DFT results

## lutetium hafnium carbide Lu$_4$Hf$_2$C$_5$ (C2/m, monoclinic)
r2SCAN meta-GGA results
density: 10.86 g/cm³
energy above competing phases: 47 meV/atom
cohesive energy: 6.86 eV/atom
states at Fermi level: 0.17 per eV per atom

## Ta$_6$SeS$_2$ (Pmmn, orthorhombic)
r2SCAN+rVV10 results
density: 12.84 g/cm³
cohesive energy: 7.18 eV/atom
states at Fermi level: 0.553 per eV per atom